lithium tetraselenophosphate [Pmn21]; PET-MAD-S 1.6 (machine-learned potential); ΔH_f -0.90 eV per atom
SnPbCdS3 [Pmn21]; DFT-HSE06; ΔH_f -0.53 eV per atom
Ga2CuAsSe2 [I-4m2]; SCAN (remark: doubtful: it includes the strain energy of another functional's geometry); ΔH_f -0.46 eV per atom
Hg3STe2 [Cmc21]; DFT (LDA); ΔH_f -0.19 eV per atom
ZnPdPtTi [I-4m2]; r2SCAN-L (remark: doubtful: it includes the strain energy of another functional's geometry); ΔH_f -0.71 eV per atom
D019 Ti3Ga [P63/mmc]; DFT-r2SCAN; ΔH_f -0.36 eV per atom
PtNiCo2La2As4 [C222]; MACE-MPA-0 (machine-learned potential); ΔH_f -0.78 eV per atom
AuK5O2Te [P4/mmm]; MACE-MPA-0+D3(BJ) (machine-learned potential); ΔH_f -1.17 eV per atom
InCuZr [P63mc]; r2SCAN+SOC; ΔH_f -0.32 eV per atom
Ga2Te2S [Cc]; GAM (remark: doubtful: it includes the strain energy of another functional's geometry); ΔH_f -0.40 eV per atom
Sc4InY3Te4 [I4mm]; PET-OMAD-S (machine-learned potential); ΔH_f -0.81 eV per atom
sodium nitrate [R32]; RPA@r2SCAN (remark: doubtful: it includes the strain energy of another functional's geometry); ΔH_f -0.93 eV per atom; vs experimental value: NaNO3 (R-3c): formation enthalpy = -111.71 kcal/mol (298 K)
Nb3Ge5As [C2]; DFT-PBEsol; ΔH_f -0.44 eV per atom
BeHg2TeSe2 [Cmc21]; DFT-HSE06; ΔH_f -0.43 eV per atom
Ga5InBAs7 [R3m]; DFT-HSE06; ΔH_f -0.27 eV per atom
AgBaSiGe2 [I4mm]; DFT-r2SCAN; ΔH_f -0.30 eV per atom
chalcopyrite copper gallium sulfide; DFT-r2SCAN; ΔH_f -0.73 eV per atom
ZnCs2I3Cl [Immm]; DFT (LDA) (remark: doubtful: it includes the strain energy of another functional's geometry); ΔH_f -1.46 eV per atom
BiIn4CaSb [Cm]; DFT-r2SCAN (remark: doubtful: it relaxed to a cell whose proportions differ from the given one's by over 8%); ΔH_f -0.22 eV per atom
SnZnCu2S2Se2 [C2]; DFT-r2SCAN; ΔH_f -0.53 eV per atom
GaAg3 [Pm-3m]; PET-OMat-S (machine-learned potential); ΔH_f -0.02 eV per atom
AgLuOSe [P4/nmm]; MACE-MPA-0 (machine-learned potential); ΔH_f -1.97 eV per atom
AlCsTe2 [C2/c]; DFT-PBEsol; ΔH_f -0.81 eV per atom
Sn2Pb2MgSe5 [Imm2]; WC (remark: doubtful: it includes the strain energy of another functional's geometry); ΔH_f -0.61 eV per atom
ordered K0.2Na0.8I [R-3m]; r2SCAN+SOC; ΔH_f -1.63 eV per atom
ZnRhPtTi [I-4m2]; RPA@r2SCAN; ΔH_f -0.85 eV per atom
TiTaSi2P2 [P4mm]; DFT-HSE06 (remark: doubtful: it includes the strain energy of another functional's geometry); ΔH_f -0.74 eV per atom
Ga2CO [R-3m]; DFT-HSE06; ΔH_f -0.39 eV per atom
SnPb2I6 [C2/m]; MS2 (remark: doubtful: it includes the strain energy of another functional's geometry); ΔH_f -0.68 eV per atom
ZnMg5 [P-62m]; DFT-r2SCAN; ΔH_f 0.00 eV per atom
SrCaAg2Cl6 [R3]; vdW-DF3-opt2; ΔH_f -1.80 eV per atom
BiCoSe [Pmn21]; PET-OMat-S (machine-learned potential); ΔH_f -0.16 eV per atom